Calculated properties

1. orthorhombic PdPtGeSi (Pmc2₁): RPBE V/N 16 Å³/atom
2. tetragonal Al₃NiCuIr (P4mm): PET-OMat-S (machine-learned potential) (remark: without LO-TO splitting) highest optical phonon frequency at Γ 376 cm^-1
3. ZrTiNbN3 (Imm2), -2.4% biaxial strain in the (001) plane: PBEsol V/N 10 Å³/atom
4. hexagonal Pt₁₀SrBa (P6/mmm), ε_biax = +2% in the (0001) plane: PBE+SOC theoretical band gap E_g 0.0 eV